Computed values

hybrid DFT (HSE06) gives CdZnTe2 (Pmc21) a calculated smallest direct gap of 1.766 eV.

hybrid DFT (HSE06) gives the HgZn3SSe3 (010) surface (No. 8) (4.0 Å thick film) a calculated smallest direct gap of 2.968 eV.

HISS gives a (100)-oriented slab of HfZrSn2S8 (approximately 12 Å thick, with Te on the outermost S sites) a calculated smallest direct gap of 0.895 eV.

hybrid DFT (HSE06) predicts that the (110) surface of Na2LiRhH6 (Fm-3m) (7.6 Å film) has a calculated smallest direct gap of 3.847 eV.

hybrid DFT (HSE06) predicts that a (11-20) slab of cesium hexafluoroplatinate(IV) (Cs2PtF6) (No. 164) (9.3 Å thick film) has a calculated smallest direct gap of 4.449 eV.

HISS gives Pb2Sn2S3Te (No. 2) a calculated smallest direct gap of 0.479 eV.

hybrid DFT (HSE06) gives a (110) slab of gallium tantalate (GaTaO4) (No. 12) (7.2 Å thick film) a calculated smallest direct gap of 5.530 eV.

r²SCAN-L gives In3Ga2P2As3 (Cm) a calculated smallest direct gap of 0.458 eV.

hybrid DFT (HSE06) gives the KNaRu2O6 (001) surface (No. 15) (3.4 Å thick film) (remark: not the ground state; doubtful: a missing or small moment may come from starting with too little spin, or none) a calculated smallest direct gap of 0.958 eV and a largest spin moment on one atom of 0.000 μB.

hybrid DFT (HSE06) predicts that the (11-20) surface of YGaSe2 (R-3m) (6.0 Å film) has a calculated smallest direct gap of 1.319 eV.

HISS gives the K2CuNbSe4 (010) surface (No. 70) (6.7 Å thick film) a calculated smallest direct gap of 2.970 eV.

HSE06+D3(BJ) gives ordered InSe0.5S0.5 (No. 44) a calculated smallest direct gap of 1.442 eV and a hole mass (harmonic mean over directions) of 0.315 m_e.